Computed values

According to HSE06 (partly with r2SCAN force constants) + T-matrix and Boltzmann transport, a vacancy on Al's site in alpha-Al2O3 (R-3c) (charge -3, no free-carrier scattering, 1e20 defects/cm³, averaged over directions) (remark: the same calculation in r2SCAN missed its lab check on dopants that give free carriers; the defect's scattering is probably a little low; the change in the bonds probably reaches beyond the atoms calculated; a lower structure may have been missed; this charge state may not be the stable one) has a κ_L at 200 K of 47.1 W m⁻¹ K⁻¹, a κ_L at 400 K of 20.9 W m⁻¹ K⁻¹ and a κ_L at 600 K of 14.3 W m⁻¹ K⁻¹.
According to HSE06 (partly with r2SCAN force constants) + T-matrix and Boltzmann transport, Cu at an interstitial site (Cuᵢ) in cubic boron monophosphide (defect charge +1, concentration 1e20 cm⁻³, carrier-phonon scattering not included) (remark: the same calculation in r2SCAN missed its lab check on dopants that give free carriers) has a κ_L at 200 K of 293 W m⁻¹ K⁻¹, a κ_L at 400 K of 153 W m⁻¹ K⁻¹ and a κ_L at 600 K of 109 W m⁻¹ K⁻¹.
According to r2SCAN + T-matrix and Boltzmann transport, Gd replacing Si (Gd_Si) in zinc-blende carborundum (defect charge -1, concentration 1e20 cm⁻³, carrier-phonon scattering not included) (remark: this method missed its lab check on dopants that give free carriers; the defect's scattering is probably a little low) has a κ_L at 200 K of 204 W m⁻¹ K⁻¹, a κ_L at 400 K of 144 W m⁻¹ K⁻¹ and a κ_L at 600 K of 109 W m⁻¹ K⁻¹.
At the r2SCAN + T-matrix and Boltzmann transport level, Ni replacing Ga (Ni_Ga) in GaN (gallium mononitride) (neutral defect with 3 unpaired electrons, concentration 1 × 10²⁰ cm⁻³, directionally averaged) (remark: this method missed its lab check; leaves out scattering by the defect's spin or reorientation) shows a κ_L at 200 K of 356 W m⁻¹ K⁻¹, a κ_L at 400 K of 158 W m⁻¹ K⁻¹ and a κ_L at 600 K of 101 W m⁻¹ K⁻¹.
At the r2SCAN + T-matrix and Boltzmann transport level, Nb on In's site in bixbyite In2O3 (Ia-3) (C2-symmetric In site, charge +2, no free-carrier scattering, 1e20 defects/cm³) (remark: this method missed its lab check on dopants that give free carriers; the defect's scattering is probably a little low) shows a κ_L at 200 K of 20.3 W m⁻¹ K⁻¹, a κ_L at 400 K of 9.10 W m⁻¹ K⁻¹ and a κ_L at 600 K of 6.11 W m⁻¹ K⁻¹.
At the PBEsol (partly with r2SCAN force constants) + T-matrix and Boltzmann transport level, Sn replacing Mg (Sn_Mg) in MgO (magnesium monoxide) (charge state 0, 1×10²⁰ defects per cm³) (remark: the same calculation in r2SCAN missed its lab check) shows a κ_L at 200 K of 49.9 W m⁻¹ K⁻¹, a κ_L at 400 K of 28.6 W m⁻¹ K⁻¹ and a κ_L at 600 K of 19.5 W m⁻¹ K⁻¹.
At the PBEsol (partly with r2SCAN force constants) + T-matrix and Boltzmann transport level, substitutional Re (Re_Si) in Si (elemental silicon) (defect charge -1, concentration 1e20 cm⁻³, carrier-phonon scattering not included) (remark: the same calculation in r2SCAN missed its lab check on dopants that give free carriers; from a small supercell, whose images affect the defect strongly) shows a κ_L at 200 K of 65.5 W m⁻¹ K⁻¹, a κ_L at 400 K of 39.9 W m⁻¹ K⁻¹ and a κ_L at 600 K of 29.1 W m⁻¹ K⁻¹.
At the r2SCAN + T-matrix and Boltzmann transport level, Al at an interstitial site (Alᵢ) in InP (indium monophosphide) (defect charge +3, concentration 1e20 cm⁻³, carrier-phonon scattering not included) (remark: this method missed its lab check on dopants that give free carriers; the defect's scattering is probably a little low) shows a κ_L at 200 K of 33.0 W m⁻¹ K⁻¹, a κ_L at 400 K of 18.2 W m⁻¹ K⁻¹ and a κ_L at 600 K of 12.8 W m⁻¹ K⁻¹.
According to r2SCAN + T-matrix and Boltzmann transport, Er replacing Zn (Er_Zn) in ZnO (zinc monoxide) (direction-averaged, q = +1, n_def = 1e20 cm⁻³, carrier-phonon scattering not included) (remark: this method missed its lab check on dopants that give free carriers; the defect's scattering is probably a little low) has a κ_L at 200 K of 36.6 W m⁻¹ K⁻¹, a κ_L at 400 K of 20.7 W m⁻¹ K⁻¹ and a κ_L at 600 K of 14.1 W m⁻¹ K⁻¹.
According to HSE06 (partly with r2SCAN force constants) + T-matrix and Boltzmann transport, Li at an interstitial site (Liᵢ) in cubic boron monoarsenide (defect charge +1, concentration 1e20 cm⁻³, carrier-phonon scattering not included) (remark: the same calculation in r2SCAN missed its lab check on dopants that give free carriers) has a κ_L at 200 K of 463 W m⁻¹ K⁻¹, a κ_L at 400 K of 288 W m⁻¹ K⁻¹ and a κ_L at 600 K of 216 W m⁻¹ K⁻¹.
According to r2SCAN + T-matrix and Boltzmann transport, interstitial N in C (Fd-3m) (neutral, 1 unpaired electron, 1e20 defects/cm³) (remark: this method missed its lab check; leaves out scattering by the defect's spin or reorientation) has a κ_L at 200 K of 1830 W m⁻¹ K⁻¹, a κ_L at 400 K of 631 W m⁻¹ K⁻¹ and a κ_L at 600 K of 488 W m⁻¹ K⁻¹.
According to HSE06 (partly with r2SCAN force constants) + T-matrix and Boltzmann transport, Ca replacing Si (Ca_Si) in zinc-blende Ge₀.₅Si₀.₅ (No. 216) (ordered configuration, 1×10²⁰ cm⁻³ neutral defects, Ca displaced from the lattice site on relaxation) (remark: the same calculation in r2SCAN missed its lab check; rough, as its electronic state depends on the k-points; the real, disordered material conducts heat much less well; rough, as it relaxed to another structure than r2SCAN's; that move may be an artifact of one k-point; rough, as its distortion may be an artifact of one k-point) has a κ_L at 200 K of 32.3 W m⁻¹ K⁻¹, a κ_L at 400 K of 21.1 W m⁻¹ K⁻¹ and a κ_L at 600 K of 17.0 W m⁻¹ K⁻¹.
At the r2SCAN + T-matrix and Boltzmann transport level, Zr replacing Al (Zr_Al) in AlN (aluminium nitride) (direction-averaged, q = +1, n_def = 1e20 cm⁻³, carrier-phonon scattering not included) (remark: this method missed its lab check on dopants that give free carriers; the defect's scattering is probably a little low) shows a κ_L at 200 K of 198 W m⁻¹ K⁻¹, a κ_L at 400 K of 111 W m⁻¹ K⁻¹ and a κ_L at 600 K of 79.3 W m⁻¹ K⁻¹.
At the HSE06 (partly with r2SCAN force constants) + T-matrix and Boltzmann transport level, Ca replacing Ga (Ca_Ga) in β-gallium sesquioxide (1×10²⁰ defects per cm³ on octahedral gallium sites, each of charge -1, ignoring scattering by free electrons and holes, mean over crystal directions) (remark: the same calculation in r2SCAN missed its lab check on dopants that give free carriers; the defect's scattering is probably a little low) shows a κ_L at 200 K of 23.5 W m⁻¹ K⁻¹, a κ_L at 400 K of 10.9 W m⁻¹ K⁻¹ and a κ_L at 600 K of 7.23 W m⁻¹ K⁻¹.
According to PBEsol (partly with r2SCAN force constants) + T-matrix and Boltzmann transport, Cu at an interstitial site (Cuᵢ) in BN (boron nitride) (No. 216) (defect charge -1, concentration 1e20 cm⁻³, carrier-phonon scattering not included) (remark: the same calculation in r2SCAN missed its lab check on dopants that give free carriers; the defect's scattering is probably a little low; from a small supercell, whose images affect the defect strongly) has a κ_L at 200 K of 381 W m⁻¹ K⁻¹, a κ_L at 400 K of 225 W m⁻¹ K⁻¹ and a κ_L at 600 K of 200 W m⁻¹ K⁻¹.
At the r2SCAN + T-matrix and Boltzmann transport level, Zr replacing In (Zr_In) in ZnInGaO₄ (IGZO) (No. 160) (ordered host, defect charge +1, defect density 1E20/cm³, carrier scattering of phonons omitted, direction-averaged) (remark: this method missed its lab check on dopants that give free carriers; the defect's scattering is probably a little low; the change in the bonds probably reaches beyond the atoms calculated; the real, disordered material conducts heat much less well) shows a κ_L at 200 K of 40.2 W m⁻¹ K⁻¹, a κ_L at 400 K of 16.6 W m⁻¹ K⁻¹ and a κ_L at 600 K of 10.5 W m⁻¹ K⁻¹.
At the r2SCAN + T-matrix and Boltzmann transport level, Si replacing Be (Si_Be) in bromellite (beryllium monoxide) (direction-averaged, q = +2, n_def = 1e20 cm⁻³, carrier-phonon scattering not included) (remark: this method missed its lab check on dopants that give free carriers; the defect's scattering is probably a little low) shows a κ_L at 200 K of 312 W m⁻¹ K⁻¹, a κ_L at 400 K of 145 W m⁻¹ K⁻¹ and a κ_L at 600 K of 98.8 W m⁻¹ K⁻¹.
According to PBEsol (partly with r2SCAN force constants) + T-matrix and Boltzmann transport, W at an interstitial site (Wᵢ) in GaAs (gallium monoarsenide) (charge state 0, 1×10²⁰ defects per cm³) (remark: the same calculation in r2SCAN missed its lab check; from a small supercell, whose images affect the defect strongly; the force constants are rough) has a κ_L at 200 K of 20.0 W m⁻¹ K⁻¹, a κ_L at 400 K of 12.1 W m⁻¹ K⁻¹ and a κ_L at 600 K of 8.83 W m⁻¹ K⁻¹.
At the PBEsol (partly with r2SCAN force constants) + T-matrix and Boltzmann transport level, Ge replacing Si (Ge_Si) in β-trisilicon tetranitride (isotropic average, with 1e20 neutral defects per cm³) (remark: the same calculation in r2SCAN missed its lab check; this method makes the pure crystal's conductivity far too high) shows a κ_L at 200 K of 128 W m⁻¹ K⁻¹, a κ_L at 400 K of 68.4 W m⁻¹ K⁻¹ and a κ_L at 600 K of 47.3 W m⁻¹ K⁻¹.